Simulation summary

At the RPBE//rev-vdW-DF2 level, H₂ on MeCp-covered Rh(211) (MeCp coverage 2.2 nm⁻²) (1.78 nm² cell) (remark: the same calculation in rev-vdW-DF2 missed its lab check on clean surfaces; an adsorbed state may be short-lived; it may split as it lands; the clean surface's cell may differ in width) shows a ΔΔE_ads vs. clean surface (positive = weaker binding) of 0.27 eV. At the r²SCAN+rVV10//rev-vdW-DF2 level, MoCl₅ adsorbed on the Mo(321) surface precovered with 7.2 × 10^14 CH₃/cm² (1.11 nm² cell) (remark: the same calculation in rev-vdW-DF2 missed its lab check on clean surfaces; the layer rearranges into a higher form than its reference, and a lower one may exist; an adsorbed state may be short-lived; it may split as it lands; the search may have missed a lower arrangement of the layer) shows a ΔΔE_ads vs. clean surface (positive = weaker binding) of 4.48 eV. According to r²SCAN+rVV10//rev-vdW-DF2, Ru(CH2CHCH2)2(cod) adsorbed on Ru(0001) precovered with 10.1 H per nm² (1.59 nm² cell, cod: 1,5-cyclooctadiene) (remark: the same calculation in rev-vdW-DF2 missed its lab check on clean surfaces; it may split as it lands; the search may have missed a lower arrangement of the layer) has a ΔΔE_ads vs. clean surface (positive = weaker binding) of 0.25 eV.